Computed values

Compound	Space group	Method	Remark	Result	measured
SiO2 (silicon dioxide)	#36	r²SCAN	-	volumetric mass density 1.94 g/cm³	SiO2 (hexagonal quartz-like): density 2.65 g/cm³
LaNiPdGa2	P4/nmm	r²SCAN	elastically unstable	volumetric mass density 8.04 g/cm³	-
Au5Cu4Ge	#123	r²SCAN	-	volumetric mass density 14.3 g/cm³	-
CuGaIrTa	#216	r²SCAN	elastically unstable	volumetric mass density 14.4 g/cm³	-
Ba2PdSr6	#225	r²SCAN	-	volumetric mass density 3.16 g/cm³	-
In2S2SeSi	#12	r2SCAN+rVV10	-	volumetric mass density 4.25 g/cm³	-
CrF5Zn	#15	r2SCAN+U	elastically unstable	volumetric mass density 4.15 g/cm³	-
Mg7Ga5	C2/m	r²SCAN	elastically unstable	volumetric mass density 3.65 g/cm³	-
Ag4F2Se	#43	r²SCAN	-	volumetric mass density 7.27 g/cm³	-
Ca2Cu4Ni3	#69	r²SCAN	elastically unstable	volumetric mass density 6.44 g/cm³	-
Ag6CuF8	#12	r²SCAN	-	volumetric mass density 6.73 g/cm³	-
AtHYb	#129	r2SCAN+rVV10	-	volumetric mass density 8.86 g/cm³; spin-orbit-corrected formation energy per atom -1.015 eV/atom	-